Calculated properties

crystal & symmetry & system & method & result \\
\hline
willemite-II Si3N4 & - & C substitutional on N, sublattice concentration 1/16 & PBE & lattice constant a 6.534 Å; mean distance from the doped site to its 3 nearest neighbours 1.834 Å; change in volume per atom 1.198 % \\
monoclinic Ti3CN2(100) surface & C2/m, #12 & 9.0 Å thick & PBEsol & work function 3.73 eV \\